Cl-transfer step from adsorbed BHCl to the Mo(110) surface, BHCl* → BH* + Cl* by r2SCAN+rVV10//rev-vdW-DF2 (remark: the same calculation in rev-vdW-DF2 missed its lab check) -> transition-state energy relative to the adsorbed reactant 0.28 eV
wurtzite AlN (P63mc), vacancy of N, charge 0, spin 1/2, about Cs symmetry by PBEsol on HSE06 geometries -> sum of Al atomic spin populations 0.71 electrons, sum of N atomic spin populations 0.29 electrons